| formula | space group | method | result | experiment |
|---|---|---|---|---|
| Ce$_4$AmN$_5$ | No. 139 | r2SCAN | local magnetic moment on Am 5.72 μB | - |
| FeNi | No. 51 | r2SCAN | local magnetic moment on Fe 3.02 μB; local magnetic moment on Ni 0.78 μB | Fe0.5Ni0.5 (alloy, Fm-3m): ordered moment = 2.6 μB (for Fe, neutron diffraction and magnetometry), ordered moment = 0.78 μB (single crystal, for Ni, 300 K, disordered, neutron scattering) |
| SrCmN$_2$ | No. 166 | r2SCAN | μ$_{Cm}$ 6.15 μB; local magnetic moment on N -0.36 μB | - |
| EuPo | No. 225 | r²SCAN+rVV10 | local magnetic moment on Eu 6.92 μB; local magnetic moment on Po -0.07 μB | - |
| C$_{32}$H$_{16}$CuF$_{12}$N$_8$Sb$_2$ | No. 2 | r²SCAN+rVV10 | local magnetic moment on Cu 0.61 μB | - |
| EuY$_3$S$_6$ | No. 11 | r2SCAN | local magnetic moment on Eu 6.42 μB | - |
| LiTcF$_6$ | No. 225 | r2SCAN | local magnetic moment on Tc 1.10 μB; local magnetic moment on F 0.05 μB | - |
| Li$_2$CaUF$_8$ | No. 82 | r²SCAN+U | local magnetic moment on U 1.70 μB | - |